With M11-L, we obtain for an Ag-on-Pt substitution in MnP-type PtSi (1-in-16 replacement) a density of states within about 0.4 eV of the Fermi level of 0.255 states/eV per atom.
Calculations on an Au-on-Ag substitution in orthorhombic La₄Pt₃Ag [Pmm2, orthorhombic] (1-in-4 replacement) with HSE yield a density of states within about 0.4 eV of the Fermi level of 0.644 states/eV per atom.